Calculated properties

At the GGA-PBEsol level, the Ga_Hg defect in ordered Rb0.5Na0.5HgBr3 (R-3) (1/8 substitution) shows a unit-cell edge length a of 7.099 Å, a unit cell dimension c of 24.87 Å, a mean dopant-site bond length (CN = 6) of 2.754 Å and a change in average atomic volume of -0.387 %.

At the r²SCAN level, Al substituting for Sn (site 2 of 2) in Sn3Sb2Se6 (P-31m) (1 in 9) shows a unit-cell edge length a of 6.996 Å, a unit cell dimension c of 7.525 Å, a mean dopant-site bond length (CN = 6) of 2.639 Å and a change in average atomic volume of 0.055 %.